Simulation summary

[DFT-PBE] monoclinic C5GeSi6 [Cm, monoclinic]: density of states within about 0.4 eV of the Fermi level = 0.086 states/eV per atom
[rev-vdW-DF2] MnP-type PtSi, Ag-for-Pt substitution (Ag(Pt)), 6.25% Ag: density of states within about 0.4 eV of the Fermi level = 0.264 states/eV per atom
[DFT-PBEsol] orthorhombic MoTa [Cmmm, orthorhombic], W-for-Ta substitution (W(Ta)), 1 in 16: density of states within about 0.4 eV of the Fermi level = 0.662 states/eV per atom
[DFT-r2SCAN] Pd6ZnHg [P-6m2], neutral Pd vacancy (site 1 of 2), 24-atom cell (remark: doubtful): density of states within about 0.4 eV of the Fermi level = 0.669 states/eV per atom
[DFT-r2SCAN] rhombohedral In4Te3 [R-3m, rhombohedral] (remark: doubtful): density of states within about 0.4 eV of the Fermi level = 0.429 states/eV per atom
[DFT-r2SCAN] PtTe [R-3m]: density of states within about 0.4 eV of the Fermi level = 0.425 states/eV per atom
[DFT (LDA)] shandite-type Ni3Sn2S2 [R-3m], Se substituting for S, 1 in 8 (remark: doubtful): density of states within about 0.4 eV of the Fermi level = 0.496 states/eV per atom
[DFT-PBE] tetragonal AsIrNi [P4/nmm, tetragonal]: density of states within about 0.4 eV of the Fermi level = 0.267 states/eV per atom